DFT results

reaction Ru(cymene)(tmm)* → Ru(cyclo[C(CH(CH3)2)CHCHC(CH2)CHCH])(tmm)* + H* on Ru(0001) precovered with 10.1 H per nm², 1.59 nm² cell, cymene: p-cymene, tmm: trimethylenemethane by harmonic transition-state theory on rev-vdW-DF2 (remark: this method missed its lab check on clean surfaces' barriers; the search may have missed a lower arrangement of the layer; may be too fast, as any rise to the separated fragments isn't counted) => log10 of the rate constant of the forward reaction in s⁻¹ at 200 °C 12.1, log10 of the rate constant of the forward reaction in s⁻¹ at 300 °C 12.3, log10 of the rate constant of the forward reaction in s⁻¹ at 400 °C 12.4
the reaction MoHCp(CO)3* → MoH(cyclo[CCHCHCHCH])(CO)3* + H* on Mo(110) by harmonic transition-state theory on optB88-vdW//rev-vdW-DF2 (remark: the same calculation in rev-vdW-DF2 missed its lab check on barriers; a much lower path may exist; it probably has a faster way to split) => log10 of the rate constant of the forward reaction in s⁻¹ at 200 °C -3.4, log10 of the rate constant of the forward reaction in s⁻¹ at 300 °C -0.3, log10 of the rate constant of the forward reaction in s⁻¹ at 400 °C 1.8, log10 k$_b$ (s⁻¹ per site, unit coverages) at 300 °C -2.8, common logarithm of the reaction probability per molecule striking the surface from the gas at 300 °C 0.0